{"formula": "adsorbed SiI3CH2CHCH2 on Co/Si-terminated CoSi2(110)", "xc": "rev-vdW-DF2", "remark": "this method missed its lab check", "adsorption energy ΔE_ads (exothermic negative) [eV]": -1.74, "formation energy w.r.t. CH4(g) + SiH4(g) + HI(g) + H2(g) [eV]": -0.94}